formula; case; functional; remark; defect formation energy at the boundary minus that of the same defect in bulk CoSi₂ [eV]
diffusion of the pair of substitutional Cl and a vacancy on Co sites along the coincidence interface of Si-terminated CoSi2(111) with β-Si3N4(0001); matched at 4:1 surface cells, rotated by 0°, Si3N4 strained by -1.2% and -1.2%; DFT-PBEsol; "the same calculation in r2SCAN missed its lab check; an idealized interface; depends on the coverage, as the cell is narrow"; -1.27
diffusion of the interstitial H along the Σ5 (310)[001] symmetric tilt grain boundary in fluorite CoSi2; -; DFT-r2SCAN; not checked against measurements; -0.84